First-principles data

| Crystal | Space group | Case | Theory | Remark | Energy of substitution [eV] |
|---|---|---|---|---|---|
| STi | P-6m2 | Al incorporated on the Ti sublattice (Al(Ti)), sublattice concentration 1/18 | DFT (PBEsol) | - | 2.77 |
| Ca2GaPt7Si3 | I-4m2 | La incorporated on the Ca sublattice (La(Ca)), sublattice concentration 1/4 | DFT (PBEsol) | - | -0.49 |
| epsilon-FeSi-type NiSi | - | vanadium incorporated on the Si sublattice, sublattice concentration 1/16 | DFT (r2SCAN) | - | -0.32 |
| PdSe2 | Pbca | Ir substituting for Pd, 1 in 8 | DFT (PBEsol) | - | -0.01 |
| AgMg4Pt2 | R-3m | Cu incorporated on the Ag sublattice (Cu(Ag)), sublattice concentration 1/4 | DFT (r2SCAN) | - | 0.27 |
| ClH2LuO2 | Pnma | S incorporated on the Cl sublattice (S(Cl)), sublattice concentration 1/8 | PBEsol+D3(BJ) | doubtful: it includes the strain energy of another functional's geometry | 3.07 |
| MgPb3S2Se2 | R3m | Bi incorporated on the Pb sublattice (Bi(Pb)) (next to 6 S), sublattice concentration 1/12 | DFT (r2SCAN) | - | 1.44 |
| AlNiSc | P31m | Ge incorporated on the Al sublattice (Ge(Al)), sublattice concentration 1/9 | r2SCAN+SOC | - | -0.50 |
| Hf2S4Se2Zr | - | Sc incorporated on the Zr sublattice (Sc(Zr)) in a sheet, sublattice concentration 1/4 | DFT (r2SCAN) | doubtful | 0.52 |
| ordered MoSe0.75Te1.25 | Pm | Sb incorporated on the Se sublattice (Sb(Se)) (site 1 of 3), sublattice concentration 1/6 | SCAN | doubtful: it includes the strain energy of another functional's geometry | 1.82 |
| ZrF4 | I41/amd | Sb substituting for Zr, 1 in 8 | hybrid DFT (HSE06) | - | 9.35 |
| double perovskite Ba2O6SbY | Fm-3m | Er incorporated on the Y sublattice (Er(Y)), sublattice concentration 1/4 | DFT (r2SCAN) | - | 0.81 |
| Ba3Ga2Al3 | P63/mmc | La substituting for Ba (14-fold site), 1 in 12 | MS0 | doubtful: it includes the strain energy of another functional's geometry | -0.57 |
| Ca3NSb | P63/mmc | As substituting for Sb, 1 in 6 | hybrid DFT (HSE06) | doubtful: it includes the strain energy of another functional's geometry | 0.29 |
| wolframite-type InVO4 | P2/c | Ge substituting for In, 1 in 4 | DFT (LDA) | doubtful: it includes the strain energy of another functional's geometry | 0.93 |
| IrB3 | P63/mmc | Al substituting for B (6-fold site), 1 in 54 | DFT (PBEsol) | - | 2.27 |
| CaIn9Y2 | P4/mmm | Ag incorporated on the In sublattice (Ag(In)) (site 1 of 4), sublattice concentration 1/18 | DFT (r2SCAN) | - | 0.21 |
| Pb4S3Se2Sn | Cm | P incorporated on the Se sublattice (P(Se)) (next to 6 Pb), sublattice concentration 1/6 | DFT (LDA) | - | 1.43 |
| SrInP | P3m1 | Tl substituting for In, 1 in 9 | LAK | doubtful: it includes the strain energy of another functional's geometry | 0.50 |
| ScIn4GaN6 | P3 | Pb substituting for In (site 1 of 2), 1 in 12 | vdW-DF2 | doubtful: it includes the strain energy of another functional's geometry | 1.76 |
| LaNiSiN | P4/nmm | P substituting for N, 1 in 8 | SCAN+rVV10 | doubtful: it includes the strain energy of another functional's geometry | 1.96 |
| ordered SnS1.5Te0.5 | Pm | Bi incorporated on the Sn sublattice (Bi(Sn)) (site 2 of 4), sublattice concentration 1/8 | rev-vdW-DF2 | doubtful: it includes the strain energy of another functional's geometry | 0.76 |
| MoSiV2 | P42/mmc | Cr incorporated on the vanadium sublattice (Cr(V)), sublattice concentration 1/16 | r2SCAN+rVV10 | - | 0.51 |
| CoGa2Mn | I4/mmm | Al incorporated on the Ga sublattice (Al(Ga)), sublattice concentration 1/16 | DFT (PBEsol) | - | -0.38 |